DFT results

| compound | system | functional | remark | result |
|---|---|---|---|---|
| beta-Ga2O3 | C-N pair (C_O–N_O), charge +1, on the O site with 3 Ga at 1.84 to 1.94 Å, atom: Ga with 3 O at 1.82 to 1.88 Å and 1 C at 1.96 Å, 2.0 Å from the defect | r2SCAN meta-GGA | - | Bader charge of Ga (ground state) 1.69 e; change in the Bader charge of Ga (from the perfect crystal) -0.22 e |
| the aqueous cleavage of the Si-Cl bond of Si(SiH3)3-Cl (a cluster model of silicon after a halogen's etch) by HO2⁻ (keeping its O-O bond) | 3 further explicit waters, etchant at 1 mol/L, associative path | B3LYP-D4/C-PCM | this method missed its lab check; rough, as its top isn't a saddle | Gibbs energy rise at 25 °C (between the two points that set ωB97M-V's barrier) 43.9 kJ/mol |